Simulation summary

We ran r2SCAN-L on Mn1 Mo3 V4 (P4/mmm, No. 123) (P4/mmm order with 33% unlike pairs) and found that its calculated band gap Eg is 0.0 eV.
We ran HSEsol on InGa4AlSb6 (Pmm2) and found that its calculated band gap Eg is 0.7 eV.
We ran HSE06+D3(BJ) on In1 Sc1 Se1 Te2 (R3m, No. 160) and found that its calculated band gap Eg is 0.8 eV.
When Mg1 Mo1 O6 Te1 (P21212, No. 18) (+2% biaxial strain in the (001) plane) is calculated with DD-r2SCANH, the calculated band gap Eg is 4.9 eV.
We ran HSE12s+SOC on Au1 Pb1 Y1 (P63/mmc, No. 194) and found that its calculated band gap Eg is 0.0 eV.
We ran HSE06 on MgCdZnHgTe4 (Pmm2) (-1% uniaxial strain along [010]) and found that its calculated band gap Eg is 1.4 eV.
We ran HSE06 on K2 O6 Ta1 Zr1 (Fm-3m, No. 225) (+0.75% biaxial strain in the (001) plane) and found that its calculated band gap Eg is 0.0 eV.
When NbSe (niobium monoselenide) (P-6m2, No. 187) is calculated with OFR2, the calculated band gap Eg is 0.0 eV.